{"compound": "beta-Si3N4", "system": "Ti(Si)–C(Si) center, net spin 1 μB at charge -1 and 0 μB at charge -2, in a metastable form at charge -2", "method": "DFT (r2SCAN)", "remark": "it has rearranged away from the named sites; a lower electronic state was found; such values missed their lab check", "E(q = -1, Req of q = -2) − E(q = -1, Req of q = -1) [eV]": 1.50, "E(q = -2, Req of q = -1) − E(q = -2, Req of q = -2) [eV]": 1.46}
{"compound": "rutile SnO2", "space_group": "P42/mnm", "system": "P on O's site, net spin 0 μB at charge +7 and 1 μB at charge +6, in a metastable form at charge +6", "method": "HISS", "remark": "it has rearranged away from the named sites; one charge is never the lowest (negative U); an unsure charge correction; such values missed their lab check", "E(q = +7, Req of q = +6) − E(q = +7, Req of q = +7) [eV]": 1.14, "Huang–Rhys factor for lattice relaxation after the charge-state change +6 → +7, evaluated in charge state +7": 39, "1D effective phonon energy ħΩ, charge +7, +7/+6 CCD [meV]": 24, "1D effective phonon energy ħΩ, charge +6, +7/+6 CCD [meV]": 22, "full width at half maximum of the emission band at 0 K for hole capture at charge +6 [eV]": 0.50}
{"compound": "alpha-quartz SiO2", "space_group": "P3221", "system": "H(i)–P(Si) center, net spin 1 μB at charge +1 and 0 μB at charge 0, in a metastable form at charge 0", "method": "DD-r²SCAN", "remark": "it has rearranged away from the named sites; one charge is never the lowest (negative U); such values missed their lab check", "E(q = +1, Req of q = 0) − E(q = +1, Req of q = +1) [eV]": 1.95, "E(q = 0, Req of q = +1) − E(q = 0, Req of q = 0) [eV]": 2.17}
{"compound": "hexagonal La2O3", "space_group": "P-3m1", "system": "Si(La) center, net spin 1 μB at charge 0 and 0 μB at charge -1, in a metastable form at charge 0", "method": "HISS", "remark": "one charge is never the lowest (negative U); such values missed their lab check", "E(q = 0, Req of q = -1) − E(q = 0, Req of q = 0) [eV]": 1.47, "Huang–Rhys factor for lattice relaxation after the charge-state change -1 → 0, evaluated in charge state 0": 41, "1D effective phonon energy ħΩ, charge 0, 0/-1 CCD [meV]": 32, "E(q = -1, Req of q = 0) − E(q = -1, Req of q = -1) [eV]": 1.42, "Huang–Rhys factor for lattice relaxation after the charge-state change 0 → -1, evaluated in charge state -1": 38, "1D effective phonon energy ħΩ, charge -1, 0/-1 CCD [meV]": 33}
{"compound": "bixbyite In2O3", "space_group": "Ia-3", "system": "Co on In's site, on the In site with 6 O neighbours at a mean 2.18 Å, net spin 1 μB at charge +1 and 2 μB at charge 0, in a metastable form at charge 0", "method": "DD-r²SCAN", "remark": "a lower electronic state was found; such values missed their lab check", "E(q = +1, Req of q = 0) − E(q = +1, Req of q = +1) [eV]": 0.90, "Huang–Rhys factor for lattice relaxation after the charge-state change 0 → +1, evaluated in charge state +1": 21, "1D effective phonon energy ħΩ, charge +1, +1/0 CCD [meV]": 39, "E(q = 0, Req of q = +1) − E(q = 0, Req of q = 0) [eV]": 1.08, "Huang–Rhys factor for lattice relaxation after the charge-state change +1 → 0, evaluated in charge state 0": 27, "1D effective phonon energy ħΩ, charge 0, +1/0 CCD [meV]": 36}
{"compound": "monoclinic ZrO2", "space_group": "P21/c", "system": "C on O's site, on the O site with 4 Zr neighbours at a mean 2.21 Å, net spin 0 μB at charge 0 and 1 μB at charge -1, in a metastable form at charge 0", "method": "DFT (r2SCAN)", "remark": "one charge is never the lowest (negative U); a lower electronic state was found; from an extrapolated curve; such values missed their lab check", "E(q = -1, Req of q = 0) − E(q = -1, Req of q = -1) [eV]": 3.78}
{"compound": "MgO", "space_group": "Fm-3m", "system": "Ag on Mg's site, net spin 2 μB at charge +1 and 1 μB at charge 0", "method": "DD-r²SCAN", "remark": "such values missed their lab check", "E(q = +1, Req of q = 0) − E(q = +1, Req of q = +1) [eV]": 1.17, "Huang–Rhys factor for lattice relaxation after the charge-state change 0 → +1, evaluated in charge state +1": 17, "1D effective phonon energy ħΩ, charge +1, +1/0 CCD [meV]": 60, "E(q = 0, Req of q = +1) − E(q = 0, Req of q = 0) [eV]": 1.28, "Huang–Rhys factor for lattice relaxation after the charge-state change +1 → 0, evaluated in charge state 0": 19, "1D effective phonon energy ħΩ, charge 0, +1/0 CCD [meV]": 62}
{"compound": "c-BP", "system": "Br(P) center", "method": "r²SCAN with HSE06 band edges", "remark": "unreliable, as a larger cell changes the relaxation energy greatly", "lattice relaxation energy for electron capture by the +2 charge state [eV]": 0.18, "average phonon energy for electron capture in charge state +2 [meV]": 69}
{"compound": "InGaZnO4", "space_group": "P2/m", "system": "Zn(Ga)–W(In) center, with its cations ordered, on the In site with 6 O neighbours at a mean 2.19 Å, net spin 0 μB at charge +2 and 1 μB at charge +1", "method": "DFT (r2SCAN)", "remark": "from an extrapolated curve; such values missed their lab check", "E(q = +1, Req of q = +2) − E(q = +1, Req of q = +1) [eV]": 0.93, "Huang–Rhys factor for lattice relaxation after the charge-state change +2 → +1, evaluated in charge state +1": 44}
{"compound": "alpha-Al2O3", "space_group": "R-3c", "system": "In on Al's site, net spin 0 μB at charge 0 and 1 μB at charge -1", "method": "hybrid DFT (HSE06)", "remark": "one charge is never the lowest (negative U); such values missed their lab check", "E(q = 0, Req of q = -1) − E(q = 0, Req of q = 0) [eV]": 1.61, "Huang–Rhys factor for lattice relaxation after the charge-state change -1 → 0, evaluated in charge state 0": 35, "1D effective phonon energy ħΩ, charge 0, 0/-1 CCD [meV]": 39, "1D effective phonon energy ħΩ, charge -1, 0/-1 CCD [meV]": 37, "full width at half maximum of the emission band at 0 K for hole capture at charge -1 [eV]": 0.70}
{"compound": "ordered Hf0.5Zr0.5O2", "space_group": "Pc", "system": "C(O) center, on the O site with 1 Hf + 2 Zr neighbours at a mean 2.11 Å, net spin 0 μB at charge 0 and 1 μB at charge -1, in a metastable form at charge -1", "method": "HISS", "remark": "one charge is never the lowest (negative U); a lower electronic state was found; from an extrapolated curve; such values missed their lab check", "E(q = -1, Req of q = 0) − E(q = -1, Req of q = -1) [eV]": 3.40}
{"compound": "zinc-blende GaAs", "space_group": "F-43m", "system": "Ir(Ga) center, net spin 1 μB at charge +1 and 2 μB at charge 0", "method": "HISS", "remark": "the spin is unsure; such values missed their lab check", "E(q = +1, Req of q = 0) − E(q = +1, Req of q = +1) [eV]": 0.17, "Huang–Rhys factor for lattice relaxation after the charge-state change 0 → +1, evaluated in charge state +1": 11, "1D effective phonon energy ħΩ, charge +1, +1/0 CCD [meV]": 14, "E(q = 0, Req of q = +1) − E(q = 0, Req of q = 0) [eV]": 0.17, "Huang–Rhys factor for lattice relaxation after the charge-state change +1 → 0, evaluated in charge state 0": 11, "1D effective phonon energy ħΩ, charge 0, +1/0 CCD [meV]": 14}